Computed values

formula, space group, method, remark, net magnetic moment [μB/atom]
Au1 K4 O1, Cmcm, optB86b-vdW, -, 0.00
Na1 P1 S2 Sc2, R3̄m, r2SCAN+rVV10, -, 0.00
Zr4Mo4GeSiC6, P-6m2, r2SCAN, -, 0.00
Ca1 O1, Cmmm, HSE06, -, 0.00
Sr3Sn4S5, R-3m, r2SCAN+rVV10, -, 0.00
Ge1 H2 K2, P1̄, r2SCAN, the magnetic order is undecided, 0.05
Sc1 Ti1 V2, Fm3̄m, PBEsol, -, 0.00
Ti, R3̄m, r2SCAN+D4, -, 0.00
LuScNi4B4C2, P4/mmm, r2SCAN, -, 0.00
Cd2 Ge1 Hg2 S6, Cc, r2SCAN+rVV10, -, 0.00
Ge1 O4 W1, P4̄2₁m, r2SCANh, -, 0.00
B1 O3 P1 Sr3, P6₃/mmc, r2SCAN, -, 0.00
In1 Nb2 Ti2, I4/mmm, r2SCAN, -, 0.00
GdReB2, Pnma, r2SCAN+rVV10, -, 1.75
Mg1 S5, P4₂, HSE06, -, 0.00
LiCa4AlAs4, P21, r2SCAN, -, 0.00
Ga2 O7 Ti2, I4/m, r2SCAN, -, 0.00
Dy2 H4 S1, R3̄m, r2SCAN+rVV10, 4f moments left out, 0.00
Cs2 Rb2 Se1, P4̄2m, PBEsol, -, 0.00
cubic perovskite RbBiO₃, Pm3̄m, optB88-vdW, -, 0.00
As2 Mg1 Si1, Pna2₁, r2SCANh, -, 0.00
chalcopyrite BeSnAs2, I-42d, HSE06, -, 0.00
Ge1 O6 Re2, Pbcn, r2SCAN, -, 0.00
Co1 O6 Sr1 Ti2, Pmn2₁, r2SCAN+U, the magnetic order is undecided, 0.00